{"compound": "silicon", "space_group": "Fd-3m", "system": "substitutional B on the Si site at the interstitial-type Frank partial dislocation, Burgers vector 1/3⟨111⟩, line along ⟨110⟩, fault plane (111), core structure: 5/7 ring, with every atom fourfold, one defect per 15.4 Å of line", "method": "DFT-r2SCAN", "distance from B to its nearest atom (in the bulk, charge -1) [Å]": 2.08, "Löwdin charge of B (in the bulk, charge -1) [e]": -0.76}